DFT results

* atomic O adsorbed on Ru(0001) precovered with 1.3 (EtCp) per nm², 1.59 nm² cell: RPBE//rev-vdW-DF2 (remark: the same calculation in rev-vdW-DF2 missed its lab check on clean surfaces; the clean surface's cell may differ in width) ΔΔE_ads vs. clean surface (positive = weaker binding) -0.01 eV
* MoI adsorbed on Mo(110) precovered with 8.0 O per nm², 1.12 nm² cell: optB88-vdW//rev-vdW-DF2 (remark: the same calculation in rev-vdW-DF2 missed its lab check on clean surfaces; the layer rearranges into a higher form than its reference, and a lower one may exist; an adsorbed state may be short-lived) ΔΔE_ads vs. clean surface (positive = weaker binding) 0.96 eV